According to rMS-RPBEl, As1 Ba5 Bi1 O2 in Cm, No. 8 (remark: doubtful: it includes the strain energy of another functional's geometry) has a formation energy of -1.6 eV/atom.

In experiments on TiRh (phase not stated), the formation enthalpy is -143 kJ/mol (calorimetry at 1400 K, high-temperature mixing calorimetry). At the PET-OMat-S (machine-learned potential) level, TiRh in P4/mmm shows a formation energy of -0.7 eV/atom.